1. (CH3)3CNH2 on the Mo/Si-terminated (110) surface of tetragonal MoSi2: rev-vdW-DF2 ΔZPE_ads 0.06 eV, net charge of the adsorbed species by Bader analysis 0.04 e, adsorbate-induced work function change, one adsorbate per 1.25 nm² -0.79 eV, largest harmonic frequency of the adsorbed species 3370 cm^-1
2. Al(EtCp)(CH3)2 adsorbed on Al/Co-terminated CoAl(110): rev-vdW-DF2 (remark: some starts fell apart, so it may be short-lived) ΔZPE_ads -0.02 eV, net charge of the adsorbed species by Bader analysis -0.68 e, adsorbate-induced work function change, one adsorbate per 1.6 nm² -0.66 eV, largest harmonic frequency of the adsorbed species 3032 cm^-1
3. H2 adsorbed on Mo(110): rev-vdW-DF2 ΔZPE_ads 0.08 eV, net charge of the adsorbed species by Bader analysis -0.15 e, adsorbate-induced work function change, one adsorbate per 1.12 nm² -0.13 eV, largest harmonic frequency of the adsorbed species 2545 cm^-1
4. SiHCl3 adsorbed on Si-terminated tetragonal WSi2(112): rev-vdW-DF2 ΔZPE_ads 0.02 eV, net charge of the adsorbed species by Bader analysis -0.04 e, adsorbate-induced work function change, one adsorbate per 1.24 nm² -0.31 eV, largest harmonic frequency of the adsorbed species 2235 cm^-1
5. O2 adsorbed on Ir(111): rev-vdW-DF2 ΔZPE_ads 0.05 eV, net charge of the adsorbed species by Bader analysis -0.66 e, adsorbate-induced work function change, one adsorbate per 1.03 nm² 0.18 eV, largest harmonic frequency of the adsorbed species 713 cm^-1
6. NH3 adsorbed on the Al/Rh termination of RhAl(110): rev-vdW-DF2 ΔZPE_ads 0.11 eV, net charge of the adsorbed species by Bader analysis 0.14 e, adsorbate-induced work function change, one adsorbate per 1.01 nm² -0.86 eV, largest harmonic frequency of the adsorbed species 3455 cm^-1
7. CH4 adsorbate on a Ni/Si-terminated NiSi(010) slab (bulk axes b < a < c): rev-vdW-DF2 ΔZPE_ads 0.02 eV, net charge of the adsorbed species by Bader analysis -0.02 e, adsorbate-induced work function change, one adsorbate per 1.16 nm² -0.05 eV, largest harmonic frequency of the adsorbed species 3056 cm^-1
8. SiI3N(CH3)2 adsorbed on Si-terminated NbSi2(10-12): rev-vdW-DF2 ΔZPE_ads 0.02 eV, net charge of the adsorbed species by Bader analysis -0.12 e, adsorbate-induced work function change, one adsorbate per 1.53 nm² -0.72 eV, largest harmonic frequency of the adsorbed species 3034 cm^-1
9. CH3C(O)CHCCH2 adsorbed on the Al/Sc termination of Al3Sc(111): rev-vdW-DF2 ΔZPE_ads 0 eV, net charge of the adsorbed species by Bader analysis -2.71 e, adsorbate-induced work function change, one adsorbate per 1.16 nm² -0.51 eV, largest harmonic frequency of the adsorbed species 3042 cm^-1
10. adsorbed Al(N(CH3)2)(C2H5)2 on the Al-terminated (110) facet of Al3Ta: rev-vdW-DF2 (remark: some starts fell apart, so it may be short-lived) ΔZPE_ads 0.02 eV, net charge of the adsorbed species by Bader analysis -0.83 e, adsorbate-induced work function change, one adsorbate per 1.4 nm² -0.43 eV, largest harmonic frequency of the adsorbed species 3003 cm^-1
11. cyclo[CH(SiH3)CHCHCHCH] adsorbed on Co/Si-terminated CoSi(100): rev-vdW-DF2 (remark: some starts fell apart, so it may be short-lived) ΔZPE_ads -0.01 eV, net charge of the adsorbed species by Bader analysis -0.17 e, adsorbate-induced work function change, one adsorbate per 1.17 nm² -0.36 eV, largest harmonic frequency of the adsorbed species 3110 cm^-1
12. SiClF3 on the Ru/Si-terminated CsCl-type RuSi(110) surface: rev-vdW-DF2 ΔZPE_ads 0.02 eV, net charge of the adsorbed species by Bader analysis -0.05 e, adsorbate-induced work function change, one adsorbate per 0.97 nm² -0.06 eV, largest harmonic frequency of the adsorbed species 964 cm^-1
13. CH3CH(CH3)CH3 adsorbed on Ru(0001): rev-vdW-DF2 ΔZPE_ads -0.04 eV, net charge of the adsorbed species by Bader analysis 0.00 e, adsorbate-induced work function change, one adsorbate per 1.02 nm² -0.54 eV, largest harmonic frequency of the adsorbed species 2988 cm^-1
14. CH3 adsorbed on the (111) facet of NiSi2 with Si as the terminating layer: rev-vdW-DF2 ΔZPE_ads 0.16 eV, net charge of the adsorbed species by Bader analysis -0.62 e, adsorbate-induced work function change, one adsorbate per 1.15 nm² -0.15 eV, largest harmonic frequency of the adsorbed species 3013 cm^-1
15. H2 adsorbed on the (110) facet of Mo5Si3 with Si as the terminating layer: rev-vdW-DF2 ΔZPE_ads 0.03 eV, net charge of the adsorbed species by Bader analysis -0.01 e, adsorbate-induced work function change, one adsorbate per 1.01 nm² 0.00 eV, largest harmonic frequency of the adsorbed species 4268 cm^-1
16. SiCl2 adsorbed on Si-terminated IrSi(011) (axes b < a < c): rev-vdW-DF2 (remark: some starts fell apart, so it may be short-lived) ΔZPE_ads 0.05 eV, net charge of the adsorbed species by Bader analysis 0.57 e, adsorbate-induced work function change, one adsorbate per 1.57 nm² 0.15 eV, largest harmonic frequency of the adsorbed species 532 cm^-1